{"compound": "Ba3Fe2O6", "space_group": "I4/mmm", "method": "r²SCAN", "volume [Å³/atom]": 15.5}
{"compound": "GdTl", "space_group": "P4/mmm", "method": "r²SCAN", "volume [Å³/atom]": 27.4}